Simulation summary

Within the study of a defect (r2SCAN+rVV10, against HSE06's band edges), the point defect H(i) in iridium triantimonide (IrSb3) in No. 204 is found to have an E_form (mid-gap Fermi level, growth conditions favoring the defect) of 1.45 eV.
Within the study of a defect (r2SCAN, against HSE06's band edges, with one trapped carrier's self-interaction removed), the point defect Zn(i) in MoSr3O6 in No. 148 is found to have an E_form (mid-gap Fermi level, growth conditions favoring the defect) of -0.62 eV and an interstitial formation energy at mid-gap (elemental reference) of -0.65 eV.
The point defect Ni(Al) in Al4Y4O11 in No. 1 was studied in the study of a defect (r2SCAN, against HSE06's band edges), where its E_form (mid-gap Fermi level, growth conditions favoring the defect) equals 2.73 eV.
The point defect H(i) in SnAu3P7 in No. 11 was studied in the study of a defect (r2SCAN, against HSE06's band edges), where its E_form (mid-gap Fermi level, growth conditions favoring the defect) equals 1.53 eV.
Within the study of a defect (r2SCAN, against HSE06's band edges), the point defect S(i) in Ta3YN6 in No. 11 is found to have an E_form (mid-gap Fermi level, growth conditions favoring the defect) of 5.81 eV and an interstitial formation energy at mid-gap (elemental reference) of 4.58 eV.
Interstitial H in Sb8Se3S9 in P-1 was studied in the study of a defect (r2SCAN+rVV10, against HSE06's band edges), where its E_form (mid-gap Fermi level, growth conditions favoring the defect) equals 0.81 eV.
Within the study of a defect (r2SCAN, against HSE06's band edges), the point defect F(i) in yttrium orthoscandate (YScO3) in No. 73 is found to have an E_form (mid-gap Fermi level, growth conditions favoring the defect) of 0.19 eV and a formation energy of interstitial F at mid-gap, referenced to elemental F of -3.30 eV.
Within the study of a defect (r2SCAN, against HSE06's band edges), the point defect Ga(Te) in V4Sr7Te12O41 in No. 2 is found to have an E_form (mid-gap Fermi level, growth conditions favoring the defect) of 1.35 eV.
Within the study of a defect (r2SCAN, against HSE06's band edges, with one trapped carrier's self-interaction removed), the point defect Na(i) in pyrochlore scandium pyrosilicate is found to have an E_form (mid-gap Fermi level, growth conditions favoring the defect) of 4.22 eV and an interstitial formation energy at mid-gap (elemental reference) of 2.70 eV.
Within the study of a defect (r2SCAN, against HSE06's band edges), the point defect Cu(i) in ZrMg2O4 in No. 12 is found to have an E_form (mid-gap Fermi level, growth conditions favoring the defect) of 1.31 eV and a formation energy of interstitial Cu at mid-gap, referenced to elemental Cu of 1.31 eV.
Within the study of a defect (r2SCAN+rVV10, against HSE06's band edges), the point defect Ge(N) in C3H3O3N7 in No. 2 is found to have an E_form (mid-gap Fermi level, growth conditions favoring the defect) of 3.04 eV.
The point defect Fe(i) in aluminum orthotantalate (AlTaO4) in No. 12 was studied in the study of a defect (r2SCAN, against HSE06's band edges), where its E_form (mid-gap Fermi level, growth conditions favoring the defect) equals 0.81 eV and its interstitial formation energy at mid-gap (elemental reference) equals 0.81 eV.
The point defect P(i) in In3AgSb2Te2 in No. 115 was studied in the study of a defect (r2SCAN+rVV10, against HSE06's band edges), where its E_form (mid-gap Fermi level, growth conditions favoring the defect) equals 2.79 eV and its interstitial formation energy at mid-gap (elemental reference) equals 2.49 eV.
Within the study of a defect (r2SCAN, against HSE06's band edges), the point defect Al(i) in Ir3Si5 in No. 14 is found to have an E_form (mid-gap Fermi level, growth conditions favoring the defect) of 1.38 eV and an interstitial formation energy at mid-gap (elemental reference) of 0.94 eV.
The point defect Be(i) in ordered Hg0.75Zn0.25S in No. 215 was studied in the study of a defect (r2SCAN+rVV10, against HSE06's band edges), where its E_form (mid-gap Fermi level, growth conditions favoring the defect) equals 0.79 eV and its interstitial formation energy at mid-gap (elemental reference) equals -1.20 eV.
The point defect Li(i) in BiYO3 in No. 161 was studied in the study of a defect (r2SCAN, against HSE06's band edges), where its E_form (mid-gap Fermi level, growth conditions favoring the defect) equals 1.10 eV and its interstitial formation energy at mid-gap (elemental reference) equals -0.86 eV.
Within the study of a defect (r2SCAN+rVV10, against HSE06's band edges), the point defect Cu(Zn) in ordered Cd0.875Zn0.125Te in No. 216 is found to have an E_form (mid-gap Fermi level, growth conditions favoring the defect) of 0.16 eV and a formation energy of the defect on its preferred site (Fermi level at midgap, most favourable chemical potentials) of 0.16 eV.
B on P's site in Cu3PSe2S2 in Pmn21 was studied in the study of a defect (r2SCAN, against HSE06's band edges), where its E_form (mid-gap Fermi level, growth conditions favoring the defect) equals 0.17 eV.
The point defect Se(i) in ZnCd5O6 in No. 12 was studied in the study of a defect (r2SCAN, against HSE06's band edges), where its E_form (mid-gap Fermi level, growth conditions favoring the defect) equals 0.96 eV and its interstitial formation energy at mid-gap (elemental reference) equals 0.59 eV.
Within the study of a defect (r2SCAN, against HSE06's band edges), the point defect Sc(i) in ScSe2 in No. 12 is found to have an E_form (mid-gap Fermi level, growth conditions favoring the defect) of 2.11 eV and an interstitial formation energy at mid-gap (elemental reference) of -2.82 eV.
The point defect Fe(i) in ordered Sr0.75Ca0.25O in No. 221 was studied in the study of a defect (r2SCAN, against HSE06's band edges), where its E_form (mid-gap Fermi level, growth conditions favoring the defect) equals 3.25 eV and its interstitial formation energy at mid-gap (elemental reference) equals 3.25 eV.
The point defect Na(i) in zinc metagermanate ilmenite was studied in the study of a defect (r2SCAN, against HSE06's band edges), where its E_form (mid-gap Fermi level, growth conditions favoring the defect) equals 1.21 eV and its interstitial formation energy at mid-gap (elemental reference) equals -0.78 eV.
The point defect O(i) in Ba6Si2O in No. 14 was studied in the study of a defect (r2SCAN, against HSE06's band edges), where its E_form (mid-gap Fermi level, growth conditions favoring the defect) equals -0.29 eV and its interstitial formation energy at mid-gap (elemental reference) equals -5.95 eV.
Within the study of a defect (r2SCAN+rVV10, against HSE06's band edges, with one trapped carrier's self-interaction removed), the point defect Na(Cd) in AlCdAsSe in No. 160 is found to have an E_form (mid-gap Fermi level, growth conditions favoring the defect) of 1.05 eV.
Within the study of a defect (r2SCAN, against HSE06's band edges), As on Se's site in Cu2In2SeS3 in C2 is found to have an E_form (mid-gap Fermi level, growth conditions favoring the defect) of 0.81 eV and a formation energy of the defect on its preferred site (Fermi level at midgap, most favourable chemical potentials) of 0.81 eV.
Within the study of a defect (r2SCAN, against HSE06's band edges), the point defect W(P) in MgP2 in No. 33 is found to have an E_form (mid-gap Fermi level, growth conditions favoring the defect) of 5.82 eV and a formation energy of the defect on its preferred site (Fermi level at midgap, most favourable chemical potentials) of 5.82 eV.
Interstitial Mg in Ag2CdSnSe2S2 in C2 was studied in the study of a defect (r2SCAN+rVV10, against HSE06's band edges), where its E_form (mid-gap Fermi level, growth conditions favoring the defect) equals 1.98 eV and its interstitial formation energy at mid-gap (elemental reference) equals -1.28 eV.
Within the study of a defect (r2SCAN, against HSE06's band edges), Ag on Ca's site in Ca2Nb2O7 in P21 is found to have an E_form (mid-gap Fermi level, growth conditions favoring the defect) of 1.40 eV.
Ag on Be's site in BeSnP2 in I-42d was studied in the study of a defect (r2SCAN, against HSE06's band edges), where its E_form (mid-gap Fermi level, growth conditions favoring the defect) equals 1.10 eV.
Within the study of a defect (r2SCAN+rVV10, against HSE06's band edges), the point defect S(i) in In2CuAgTe2Se2 in No. 5 is found to have an E_form (mid-gap Fermi level, growth conditions favoring the defect) of 1.51 eV and an interstitial formation energy at mid-gap (elemental reference) of 0.97 eV.
The point defect Mg(i) in FeGeSi30 in No. 1 was studied in the study of a defect (r2SCAN, against HSE06's band edges), where its E_form (mid-gap Fermi level, growth conditions favoring the defect) equals 1.16 eV and its interstitial formation energy at mid-gap (elemental reference) equals 0.63 eV.
The point defect Ag(Hg) in cinnabar-type mercury(II) selenide in No. 154 was studied in the study of a defect (r2SCAN+rVV10, against HSE06's band edges), where its E_form (mid-gap Fermi level, growth conditions favoring the defect) equals 0.28 eV.